At the CCSD(T)//PBE0-D3(BJ) level, the gas-phase reaction Sr(NEt2)2 → SrH(NEt2) + EtN=CHMe (remark: not checked against measurements; the saddle lies below the separated products) shows an activation enthalpy at 298 K (one step) of 86.1 kJ/mol.
According to CCSD(T)//PBE0-D3(BJ), the gas-phase reaction Si2Cl6 + H2O → Si(SiCl3)Cl2(OH) + HCl (remark: not checked against measurements; the barrier from the reactants' complex may be much higher) has an activation enthalpy at 298 K (one step, from separated reactants) of 72.2 kJ/mol.
According to ωB97M-V//ωB97X-D3(BJ), the gas-phase abstraction Ru(CH2CHCHCH2)(PhEt) + Cl → Ru(cyclo[C(CHCH3)CHCHCHCHCH])(CH2CHCHCH2) + HCl (PhEt: ethylbenzene) (remark: this method missed its lab check on activation energies) has an activation enthalpy at 298 K (from separated reactants, doublet path) of -52.7 kJ/mol.
At the PW6B95-D3(BJ)//ωB97X-D3(BJ) level, the gas-phase reaction HfI4 + SiH(OSiH3)3 → HfHI3 + SiI(OSiH3)3 (second reactant: a molecular model of a hydride; surface modeled: silica) (remark: not checked against measurements; the saddle lies below the separated products; another of the model's groups binds in the highest saddle, which may lie too low) shows an activation enthalpy at 298 K (from separated reactants, singlet path) of 39.3 kJ/mol.
At the ωB97M-V//PBE0-D3(BJ) level, the gas-phase reaction Al(C2H5)F2 → AlHF2 + C2H4 (remark: this method missed its lab check on main-group barriers) shows an activation enthalpy at 298 K (one step) of 165.6 kJ/mol.
According to PBE0-D3(BJ), the gas-phase reaction Si(nBu)(NMe2)3 → SiH(NMe2)3 + C4H8 (C4H8: 1-butene) (remark: not checked against measurements) has an activation enthalpy at 298 K (one step) of 330.3 kJ/mol and an activation entropy at 298 K and 1 bar (one step) of -23 J/(mol K).
At the PBE0-D3(BJ)//ωB97X-D3(BJ) level, the metathesis reaction In(CH3)3 + SiH2I2 → In(CH3)2I + SiH2ICH3 in the gas phase (remark: not checked against measurements) shows an activation enthalpy at 298 K (from separated reactants, singlet path) of 54.4 kJ/mol.
According to ωB97M(2)//ωB97M-V, the gas-phase reaction Se(vinyl)2 → SeH(vinyl) + C2H2 (remark: not checked against measurements) has an activation enthalpy at 298 K (one step) of 329.0 kJ/mol.
At the PBE0-D3(BJ)//ωB97X-D3(BJ) level, the gas-phase silylation TiBr4 + SiH4 → Ti(SiH3)Br3 + HBr (remark: not checked against measurements) shows an activation enthalpy at 298 K (from separated reactants, singlet path) of 170.1 kJ/mol.
According to PBE0-D3(BJ), the gas-phase reaction SbH2(vinyl) → SbH3 + C2H2 (remark: not checked against measurements) has an activation enthalpy at 298 K (one step) of 299.8 kJ/mol and an activation entropy at 298 K and 1 bar (one step) of 11 J/(mol K).
At the r²SCAN-D4//ωB97X-D3(BJ) level, the gas-phase insertion Pt(CH3)2(cod) + SiCl2 → Pt(SiCl2CH3)(CH3)(cod) (cod: 1,5-cyclooctadiene) (remark: the same calculation in ωB97M-V missed its lab check on activation energies) shows an activation enthalpy at 298 K (from separated reactants, singlet path) of -69.4 kJ/mol.
At the r²SCAN-D4//ωB97X-D3(BJ) level, the gas-phase silylation Ru(acac)2(CO)2 + Si2H6 → Ru(SiH3)(acac)(CO)2 + SiH3OC(CH3)(CHC(CH3)(O)) (acac: acetylacetonate) (remark: not checked against measurements; part of the path wasn't followed, so the barrier may be higher; a far lower saddle may exist) shows an activation enthalpy at 298 K (from separated reactants, singlet path) of 138.6 kJ/mol.
At the PBE0-D3(BJ)//ωB97X-D3(BJ) level, the gas-phase reaction HfCp2Cl2 + SiH(OSiH3)3 → Hf(Si(OSiH3)3)Cp2Cl + HCl (second reactant: a molecular model of a hydride; surface modeled: silica) (remark: not checked against measurements) shows an activation enthalpy at 298 K (from separated reactants, singlet path) of 175.5 kJ/mol.
At the ωB97M(2)//PBE0-D3(BJ) level, the gas-phase reaction Zr(vinyl)(NMe2)3 → ZrH(NMe2)3 + C2H2 (remark: not checked against measurements) shows an activation enthalpy at 298 K (one step) of 184.9 kJ/mol.
At the CCSD(T)//PBE0-D3(BJ) level, the gas-phase reaction TiCp(OMe)3 + NH3 → Ti(NH2)(OMe)3 + CpH (remark: not checked against measurements; the barrier from the reactants' complex may be much higher) shows an activation enthalpy at 298 K (one step, from separated reactants) of 127.9 kJ/mol.
According to PBE0-D3(BJ)//ωB97X-D3(BJ), the gas-phase reaction Hf(CH3)2Cp2 + cyclo[NHSiH2NHSiH2] → Hf(NHSiH2NHSiH2(cyclo[CHCHCHCHCH]))(CH3)2Cp (second reactant: a molecular model of a silazane ring of two Si; surface modeled: silicon nitride) (remark: not checked against measurements; another of the model's groups binds in the highest saddle, which may lie too low; a structure keeps a stray imaginary mode; part of the path wasn't followed, so the barrier may be higher) has an activation enthalpy at 298 K (from separated reactants, singlet path) of 73.2 kJ/mol.
At the r²SCAN-D4//ωB97X-D3(BJ) level, the gas-phase protolysis MoO2Br2 + HN(CH3)2 → MoO2(N(CH3)2)Br + HBr (remark: the same calculation in ωB97M-V missed its lab check on activation energies) shows an activation enthalpy at 298 K (from separated reactants, singlet path) of 21.7 kJ/mol.
At the PBE0-D3(BJ) level, the gas-phase reaction LiCp + H2O → Li(OH) + CpH (remark: not checked against measurements; the saddle lies below the separated products; the barrier from the reactants' complex may be much higher) shows an activation enthalpy at 298 K (one step, from separated reactants) of 35.2 kJ/mol and an activation entropy at 298 K and 1 bar (one step, from separated reactants) of -115 J/(mol K).
According to PBE0-D3(BJ)//ωB97X-D3(BJ), the gas-phase reaction MoOF4 + cyclo[OSiH2OSiH2] → MoO(OSiH2OSiH2F)F3 (second reactant: a molecular model of a siloxane ring of two Si; surface modeled: silica) (remark: not checked against measurements) has an activation enthalpy at 298 K (from separated reactants, singlet path) of -25.9 kJ/mol.
According to PBE0-D3(BJ), the gas-phase reaction SiH3(NEt2) + HF → SiH3F + HNEt2 (remark: not checked against measurements; the barrier from the reactants' complex may be much higher) has an activation enthalpy at 298 K (one step, from separated reactants) of 1.1 kJ/mol and an activation entropy at 298 K and 1 bar (one step, from separated reactants) of -160 J/(mol K).
At the ωB97M(2)//PBE0-D3(BJ) level, the gas-phase reaction PEt3 + HF → PEt2F + C2H6 (remark: not checked against measurements; the barrier from the reactants' complex may be much higher) shows an activation enthalpy at 298 K (one step, from separated reactants) of 248.3 kJ/mol.
At the PW6B95-D3(BJ)//ωB97X-D3(BJ) level, the gas-phase reaction CH3CH2OH + cyclo[OSiH2OSiH2OSiH2] → CH3CH2OSiH2OSiH2OSiH2OH (second reactant: a molecular model of a siloxane ring of three Si; surface modeled: silica) (remark: not checked against measurements) shows an activation enthalpy at 298 K (from separated reactants, singlet path) of 82.3 kJ/mol.
At the ωB97M(2)//ωB97M-V level, the gas-phase reaction Se(OtBu)2 + NH3 → Se(NH2)(OtBu) + tBuOH (remark: not checked against measurements; the barrier from the reactants' complex may be much higher) shows an activation enthalpy at 298 K (one step, from separated reactants) of 155.0 kJ/mol.
According to r²SCAN-D4//PBE0-D3(BJ), the gas-phase reaction AlMe2(OEt) → AlHMe2 + MeCHO (remark: not checked against measurements; the saddle lies below the separated products) has an activation enthalpy at 298 K (one step) of 143.5 kJ/mol.